[r²SCAN-D4//ωB97X-D3(BJ)] gaseous PtF2⁺, quartet, cation of: platinum difluoride (remark: the doublet is spin-contaminated, so the true gap may differ much): electronic energy of the doublet relative to the quartet = 0.12 eV
[PBE0-D3(BJ)//ωB97X-D3(BJ)] gaseous IrCl⁻, quartet, anion of: iridium monochloride (remark: a ground state's spin is unsure): electronic energy of the doublet relative to the quartet = 0.13 eV
[ωB97M-V//ωB97X-D3(BJ)] gaseous RhClBr, name: bromochlororhodium: electronic energy of the doublet relative to the quartet = 0.43 eV
[B2GP-PLYP-D3(BJ)//ωB97X-D3(BJ)] gaseous Co(allyl)⁻, quartet, anion of: (allyl)cobalt (remark: the doublet is spin-contaminated, so the true gap may differ much; a ground state's spin is unsure; an electronic state is unsure): electronic energy of the doublet relative to the quartet = -0.48 eV